r2SCAN+U+rVV10 run on In2CrF6 (space group C2/m) finished: electrons per atom (filled shells, In 5s) = 1.1, band centre from the Fermi level (filled shells, In 5s) = -4.04 eV, electrons per atom (filled shells, In 5p) = 0.9, band centre from the Fermi level (filled shells, In 5p) = -4.08 eV, electrons per atom (filled shells, Cr 3d) = 3.9, band centre from the Fermi level (filled shells, Cr 3d) = -3.68 eV
hybrid DFT (HSE06) run on CsBe2TiF8 (space group P-1) finished: calculated band gap = 3.44 eV
DFT (r2SCAN) run on Ba2AlSn3 (space group Cm) finished: reflectance (450 nm) = 47 %, reflectance (550 nm) = 44 %, reflectance (633 nm) = 44 %, reflectance (650 nm) = 45 %
DFT (r2SCAN) run on ScHf2Ti3 (space group P-62m) finished: interband ε2 (3 eV) = 15, interband ε2 (5 eV) = 7.7